Computed values

α-cristobalite SiO2(101) with a single-silanol density of 4.9 nm⁻², band of the torsion of OH bonded to Hf (mixed with the motion of the slab's own bonds; one mode per cell) at the reacting site after the step O-Hf(C5H5)2Cl* + H2O → O-Hf(C5H5)2(OH)* + HCl (earlier: HfCp2Cl2 binds at O-H and loses Cl as HCl), 1.6 nm² cell by r2SCAN+rVV10 (remark: the product may have lower forms; less sure, as it couples to atoms that were held) → share of the named motion in the band 55 %
Si(100)-(2×1), with one NH2 and one H on each dimer, and every NH2 on the same side of the row, band of the rock of CH3 bonded to Si (mixed with the antisymmetric Si-C stretch of CH3 bonded to Si; the 2nd highest in wavenumber of 3 such; 2 modes per cell) at the reacting site after the step N-H* + SiMe3(NMe2) → N-SiMe3* + HNMe2, 1.2 nm² cell by r2SCAN+rVV10 (remark: the product may have lower forms) → share of the named motion in the band 68 %
uncovered InP(110), band of the torsion of CH3 bonded to N (mixed with the skeletal bend at N bonded to two C and In; skeletal bend at In bonded to N and three P; one mode per cell) at the reacting site after the step SiMe3(NMe2) → SiMe3* + NMe2*, 1.5 nm² cell by r2SCAN+rVV10 (remark: the product may have lower forms) → share of the named motion in the band 45 %
clean Mo(110), band of the in-plane vibration of H bonded to three Mo (mixed with the up-and-down vibration of H bonded to three Mo; the higher in wavenumber of 2 such; one mode per cell) at the reacting site after the step aniline → NHPh* + H* (aniline dissociates at a bond to H), 1.1 nm² cell by r2SCAN+rVV10 (remark: the product may have lower forms) → share of the named motion in the band 67 %